Calculated properties

Formula; Space group; Functional; Average volume per atom [Å^3/atom]
orthorhombic TiPdPt; Pnma; r2SCAN meta-GGA; 15.2
monoclinic Tl2U3SbO12; C2/m; r2SCAN+U; 18.7